{"compound": "L21 FeCo2Si", "method": "OFR2", "remark": "doubtful", "spin polarisation of the electronic states near the Fermi level [%]": -63.28}